Relaxed structures from a DFT study of a free-standing 0.59 nm diameter [100] nanowire of OsAl (Pm-3m); 6 atoms per repeat

They can include metastable forms, forms that only their symmetry keeps from distorting, and reference structures, such as a clean host or a free molecule. Many lattices were held, and may come from another functional.

A wire (3 Al and 3 Os atoms), relaxed in PBEsol:
6
Lattice="2.9976 0 0 0 15.7 0 0 -7.85 13.5966" pbc="T F F"
Os 1.499 4.717 4.908
Al 0 2.771 5.646
Al 0 6.29 6.185
Os 1.499 4.426 7.298
Os 1.499 2.035 7.59
Al 0 3.311 9.163

A wire (3 Al and 3 Os atoms), relaxed in r2SCAN:
6
Lattice="2.9976 0 0 0 15.7 0 0 -7.85 13.5966" pbc="T F F"
Os 1.499 4.725 4.901
Al 0 2.784 5.658
Al 0 6.27 6.193
Os 1.499 4.427 7.299
Os 1.499 2.026 7.597
Al 0 3.318 9.141

A wire (3 Al and 3 Os atoms, net moment 2 μB), relaxed in r2SCAN:
6
Lattice="2.9976 0 0 0 15.7 0 0 -7.85 13.5966" pbc="T F F"
Os 1.499 4.722 4.867
Al 0 2.855 5.727
Al 0 6.24 6.14
Os 1.499 4.479 7.352
Os 1.499 1.992 7.593
Al 0 3.263 9.111
